{"formula": "Sb2SeS2", "case": "sheet", "xc": "PBEsol", "ionization energy [eV]": 5.54}
{"formula": "CsCl-type AlIr", "xc": "r²SCAN", "VRH Poisson's ratio": 0.315, "isotropic aggregate VP [km/s]": 5.375, "S-wave velocity of the polycrystalline material [km/s]": 2.792, "θD from the mean sound velocity [K]": 390.8}
{"formula": "CoFe3Ni5Pt3", "sg": "Pmm2, No. 25", "case": "biaxially strained by +2% in the (001) plane", "xc": "PBE", "magnetic moment per atom [μ_B/atom]": 1.25}
{"formula": "scandium aluminate", "sg": "R32, No. 155", "case": "+1.5% (10-10) biaxial strain, out-of-plane dimension fixed", "xc": "PBE", "energy relative to the unstrained structure [meV per atom]": 6.020, "avg. in-plane stress (+ = tension) [GPa]": 6.360}